First-principles data

Within r²SCAN + Boltzmann transport, Al-terminated D022 Al3Nb(101) with a flat, clean surface (cut with its top layer 0.88 Å above the next (Al) layer, termination variant 1, primitive surface cell) (remark: this method missed its lab check on pure metals) is found to have a 1 - p (0 for a specular surface) of 0.481, an excess resistivity × film thickness per surface, thick-film limit, mean over current directions of 72.85 μΩ cm nm, a thickness-normalised excess resistivity Δρ·d for one surface of a thick film, current in the [010] direction of 30.19 μΩ cm nm, a thickness-normalised excess resistivity Δρ·d for one surface of a thick film, current in the [10-1] direction of 115.51 μΩ cm nm, a diffuse fraction (1 − p) for the unrelaxed atomic positions, 0 for mirror-like reflection of 0.489 and a thickness-normalized surface resistivity contribution, Δρ·t per surface, thick film, hypothetical perfectly diffuse surface of 151.43 μΩ cm nm.

Within DFT (r2SCAN), cubic copper (Fm-3m) (in hydrostatic tension) is found to have a frequency of the softest non-translational phonon mode in a small supercell under 12% mean linear strain (negative values denote imaginary modes) of 1.34 THz.

gaseous Si(vinyl)Cl2 (name: dichloro(vinyl)silicon) was studied in binary-encounter-Bethe (BEB) theory on Hartree-Fock orbitals with an ωB97M-V threshold (remark: not checked against measurements), where its ⟨σ_ion v⟩ for Maxwellian electrons at kT_e = 2 eV equals 4.1e-16 m³/s, its ⟨σ_ion v⟩ for Maxwellian electrons at kT_e = 3 eV equals 3e-15 m³/s, its ⟨σ_ion v⟩ for Maxwellian electrons at kT_e = 5 eV equals 1.9e-14 m³/s and its ⟨σ_ion v⟩ for Maxwellian electrons at kT_e = 10 eV equals 9.7e-14 m³/s.

Within ωB97M-V//ωB97X-D3(BJ), the vapor-phase ligand metathesis of MoO₂F₂ with AlH₃ giving MoH(O)₂F and AlH₂F (remark: not checked against measurements) is found to have a 298 K enthalpy of the transition structure for elementary step 2 of 2 on the singlet PES relative to infinitely separated reactants of -101.4 kJ mol⁻¹.

*AlCl₂I → *AlClI + *Cl on the Al/Ni-terminated NiAl(110) facet was studied in rev-vdW-DF2 (remark: this method puts whole depositions too far uphill; a pose with a barely broken bond is lower), where its reaction energy at infinite separation of the adsorbed species equals 0.27 eV.

Within r²SCAN+rVV10, Al:HfO₂ in the non-polar Pbcn phase, with Al on 18.8% of cation sites and compensating V_O on 4.69% of O sites (stress-free, one quasi-random Hf26Al6O61 cell) is found to have an average Bader charge per Al atom of 2.59 e, an average Bader charge per Hf atom of 2.72 e and an average Bader charge per O atom of -1.42 e.

Within ωB97M-V/SMD//B3LYP-D4, the aqueous-phase H₂O₂ oxidation of the SiH₂(OH)-SiF₃ cluster model of Si at its Si-Si bond (3 further explicit waters, etchant at 1 mol/L, multistep oxidation) (remark: this method missed its lab check) is found to have a Gibbs free energy of the reactant complex relative to the separated reactants at 25 °C of 21.5 kJ mol⁻¹, an activation free energy ΔG‡ from the isolated reactants to TS1 at 25 °C (H transfer with formation of the Si-O bond) of 25.3 kJ mol⁻¹, a G(intermediate) − G(separated reactants) with the bond still intact at 25 °C of 23.6 kJ mol⁻¹, a Gibbs free energy change from the separate reactants to transition state 2 (Si–O bond formation, Si–Si and O–O bond rupture, H transfer) at 25 °C of 50.5 kJ mol⁻¹ and a relative free energy of the product complex (PC) at 25 °C, with the sum of the isolated reactants set to zero of -558.6 kJ mol⁻¹.

Within HSE06+rVV10 on r²SCAN+rVV10 geometries, Cd single atom on suspended monolayer h-BN containing a four-atom vacancy cluster (B + 3 nearest neighbours) (where it lands, in a periodic sheet of 68 atoms) is found to have a top filled electronic level, measured from the vacuum level on the side where the atom sits of -5.40 eV and an ε_LUMO relative to E_vac on the atom's side of -2.20 eV.

zinc blende Al0.75Sc0.25N with Y on 4.17% of the cation sites (stress-free, one quasi-random Al34Sc12Y2N48 cell) was studied in r²SCAN+rVV10, where its effective coordination number of aluminum equals 4.0, its mean interatomic distance from Al to its bonded neighbors equals 1.911 Å, its effective coordination number of scandium equals 4.0, its mean interatomic distance from Sc to its bonded neighbors equals 2.070 Å, its effective coordination number of yttrium equals 4.0 and its mean interatomic distance from Y to its bonded neighbors equals 2.193 Å.

Within ωB97M-V//ωB97X-D3(BJ), gaseous Fe(CO)4(NCMe) (name: (acetonitrile)tetracarbonyliron) (remark: not checked against measurements; the double hybrid and the other functionals disagree) is found to have a vertical IP of 7.05 eV and an adiabatic electron affinity for forming the anion as weakly bound fragments of 1.51 eV.

Within r²SCAN ΔSCF on HSE06 geometries, a Si atom (bonded to 1 H at 1.53 Å, 1 O at 1.75 Å and 3 Si at 2.34 to 2.53 Å; bonded to the added H; 2.3 Å into the Si from the interface) at a regular Si-Si bond with added H (charge -1; 1.6 Å into the Si from the interface) in a stack of Si(001) with an overlayer of SiO₂ (model 2) (remark: atoms' shifts narrowly missed their lab check; one small model of the interface; the frozen core made Si's shifts 12% too large in test molecules) is found to have a ΔBE (Si 2p, same atom, with defect minus without) of -0.96 eV.

Within r²SCAN+rVV10//rev-vdW-DF2, C–Si bond scission of adsorbed SiC to C* and Si* on Mo(110) (remark: the same calculation in rev-vdW-DF2 missed its lab check) is found to have a reaction barrier measured from the adsorbed reactant of 0.30 eV.

Within HSE06 on r²SCAN geometries, a Zn atom (neighbours O at 1.82, 1.89 and 1.95 Å; nearest metal Ga at 2.66 Å; 2.43 Å from the defect) at an O vacancy (charge +2; the missing O was bonded to 4 Zn; nearest metals Zn at 2.4 Å, Zn at 2.5 Å, Zn at 2.5 Å, Zn at 2.7 Å and Zn at 3.6 Å) in amorphous oxide of Ga and Zn in the atomic ratio 1:5 (remark: such values missed their lab check; a learned potential made the glass) is found to have a nuclear quadrupole coupling constant C_Q of ⁶⁷Zn of 53.7 MHz and a η_Q of 0.67.

The reaction HfCl4 → HfCl3* + Cl* (opening one of the surface's Si-O bonds) on dried amorphous SiO2, with strained, exposed Si and 1.4 free OH per nm² (1.45 nm² cell) was studied in optB88-vdW//r²SCAN+rVV10 (remark: not checked against measurements; one patch of a glass that a learned potential made; the slab has a lower form), where its reaction energy from the separated reactants to the adsorbed products equals -2.88 eV.

Within HSE06 on r²SCAN geometries, an O atom (bonded to 2 In and 1 Zn; 3.81 Å from the defect) at an O vacancy (charge 0; the missing O was bonded to 3 In and 1 Ga; nearest metals In at 2.2 Å, Ga at 2.2 Å, In at 2.4 Å, In at 2.8 Å and In at 3.0 Å) in low-density non-crystalline InGaZnO₄ (mass density 5.53 g/cm³) (remark: such values missed their lab check; a learned potential made the glass) is found to have a ¹⁷O quadrupolar coupling constant C_Q of 4.58 MHz.

Sb at the N position in beta-silicon nitride (charge 0, on the N site with 3 Si at 1.73 to 1.74 Å, atom: Si with 3 N at 1.73 to 1.76 Å and 1 Sb at 2.38 Å, 1.9 Å from the defect) was studied in DFT (r2SCAN) (remark: leaves out electrons in basins with no nucleus), where its Si Bader charge q (ground state) equals 2.39 e and its Si Bader charge variation ΔQ with respect to the perfect lattice equals -0.69 e.

Within optB88-vdW//r²SCAN+rVV10, the reaction Ru(EtCp)2 → C14H17Ru* + H* (by C-H scission, on the surface's metal atoms; Ru(EtCp)2 = bis(ethylcyclopentadienyl)ruthenium) at a full inhibitor layer of N,N-dimethylaniline (bound by PhNMe2 → C8H10N* + ½ H2; 2.2 per nm²), less one molecule per cell, on clean (100) surface of TiN (1.78 nm² cell) (remark: not checked against measurements; a higher saddle may lie on the way; an unconfirmed saddle; its electronic state is in doubt) is found to have an energy of the transition state with respect to the separated reactants of 1.14 eV, a surface reaction barrier starting from the adsorbed state of 2.72 eV and an increase in TS energy caused by the inhibitor, relative to the uninhibited surface, each at its best site of 0.93 eV.

Within optB88-vdW//r²SCAN+rVV10, the reaction Ru(EtCp)(NC4H4) → C11H12NRu* + H* (by C-H scission; Ru(EtCp)(NC4H4) = (ethylcyclopentadienyl)(pyrrolyl)ruthenium) at a full inhibitor layer of aniline (bound by aniline → C6H6N* + ½ H2; 1.9 per nm²) on bare Ru(0001) surface (1.57 nm² cell) (remark: not checked against measurements; a spectator ligand has slipped on or left its metal; the inhibitors move aside, over an unknown barrier) is found to have an energy of the transition state with respect to the separated reactants of -0.80 eV, a surface reaction barrier starting from the adsorbed state of 0.93 eV and an increase in TS energy caused by the inhibitor, relative to the uninhibited surface, each at its best site of 2.13 eV.

tetragonal (P42/nmc) HfO2 with Si on 6.25% of the cation sites (clamped to the polar phase's (001) plane at -3% biaxial strain, in its own lowest orientation, one quasi-random Hf30Si2O64 cell) was studied in HSE06 on r²SCAN+rVV10 geometries (remark: not checked against measurements; the tetragonal cell is distorted, and is tetragonal only on average), where its calculated band-gap energy (counting any defect levels) equals 6.12 eV.

Within HISS, N_O in amorphous In-Ga-Zn-O (In:Ga:Zn = 1:3:2) (at an O site originally bonded to Ga at 1.89 Å, Zn at 1.99 Å, Zn at 1.99 Å, Zn at 2.00 Å, Fermi level at the conduction band minimum, against ½N2 and ½O2) (remark: a learned potential made the glass; not checked against measurements, and a related check on crystals missed; one site in one model) is found to have an E^f (q = +1) of 6.36 eV and an E^f (q = -1) of 3.67 eV.

Within r²SCAN with spin–orbit coupling, trigonal CaAl₂Ge₂ (P-3m1) (r2SCAN structure) (remark: its Fermi surface is small, so slight doping could change this greatly) is found to have a v_F (Fermi-surface average) of 3.73 ×10⁵ m/s.

Ir(CF₃C(O)CC(CF₃)O)(CO)₂* → Ir(CO)₂* + CF₃C(O)CC(CF₃)O* on Ir(211) was studied in rev-vdW-DF2 (remark: this method puts whole depositions too far uphill), where its reaction energy at infinite separation of the adsorbed species equals -0.93 eV.

Within r²SCAN+rVV10, Rh_2 cluster on the clean W-terminated WC(0001) surface (lowest form found, unreacted with the surface) (remark: this method missed its lab check) is found to have an energy per atom to break the cluster up completely into isolated adatoms on the surface of 0.05 eV, an energy cost of splitting off one atom as an isolated adatom of 0.10 eV, a formation energy per metal atom (reference: bulk metal) of -0.13 eV and an average energy per atom needed to remove all atoms of the cluster from the surface to vacuum as free atoms of 5.92 eV.

A Br atom (bonded to H, and to Rh of the surface) of intact adsorbed HBr on pristine Rh(111) (coverage 1.01 per nm²) was studied in RPBE ΔSCF on r²SCAN+rVV10 geometries (remark: not checked against measurements; at best metastable, as a reacted form is lower), where its Br 3d5/2 core-level shift (CLS) from Br bound to H in gas-phase HBr after conversion to the vacuum scale by adding the adsorbate-free surface's work function equals -1.87 eV.

an isolated pair of neutral Mg and Bi atoms (lowest electronic state found, spin-unrestricted) was studied in scalar-relativistic MP2 (remark: unlike r2SCAN's), where its excess of α over β electrons at an interatomic distance of 2.4 Å equals 3.

the gas-phase reaction Ag(dmae) → Ag + dmae (dmae: 2-dimethylaminoethoxo) was studied in r²SCAN-D4//PBE0-D3(BJ) (remark: not checked against measurements), where its bond-breaking enthalpy at 298 K equals 184.2 kJ mol⁻¹.

Within hybrid DFT (HSE06), Se-substitutional F in freestanding ML 1T-SnSe₂ (remark: depends on the cell's size; such values missed their lab check) is found to have an acceptor ionization energy (0/−) of 1.76 eV, a trap depth E_c − E_t (0/−) of -0.23 eV and a Fermi-level position of the 0/-1 charge-state transition, with the vacuum level as zero of -4.82 eV.

Cl at the N position in aluminum nitride (neutral, Cl relaxed off the site) was studied in hybrid DFT (HSE06), where its d(Cl–Al) for the nearest Al atom among the neighbours of Cl and of its original site equals 2.14 Å, its Cl–Al stretching force constant for the nearest Al among the neighbors of Cl and of its initial site equals 9.8 eV/Å², its interatomic distance from Cl to each of its 2nd to 4th nearest Al among the neighbours of Cl and of its original site equals 2.35 Å and its Cl–Al bond-stretching force constant (2nd to 4th closest Al atoms among the neighbours of Cl and of its original site) equals 3.5 eV/Å².

Within r²SCAN on r²SCAN+rVV10 geometries, an Al atom (bonded to H and 2 C, and to O of the surface) of intact adsorbed AlHMe2 on OH- and H-passivated Si(100)-2×1 (one of each per dimer, OH lining one side of the row and H the other) (coverage 0.85 per nm²) is found to have a ground-state QTAIM charge of Al of 2.30 e, a Bader charge of Al with the core hole (hole charge included) of 2.37 e and an increase in the adsorbate's Bader electron population with the core hole (an overestimate of the charge transfer) of 0.17.

Within transition-state theory on ωB97M-V//r²SCAN+rVV10, the reaction OH* + BuPO3H2 → O2P(OH)Bu* + H2O (BuPO3H2 = butylphosphonic acid) on a-HfO₂ (6.7 OH/nm²) (1.19 nm² cell, gas at 10 Pa) (remark: not checked against measurements; one patch of a glass that a learned potential made; with estimated vibrations) is found to have an activation energy from the local Arrhenius slope for gaseous product desorption at 250 °C of 0.52 eV and a log10[k_des(product) (s⁻¹)] at 250 °C of 12.0.

Within B2GP-PLYP-D3(BJ)//ωB97X-D3(BJ), the Pb(OH)₃⁺ + OH + 2e⁻ channel in electron ionization of gas-phase Pb(OH)₄ (remark: not checked against measurements) is found to have a minimum energy thermochemically required for the reaction at 0 K of 11.13 eV.

The B interstitial in cubic diamond (carbon) (charge -1) was studied in r²SCAN + T-matrix (remark: not checked against measurements), where its phonon frequency at the scattering resonance equals 12 THz.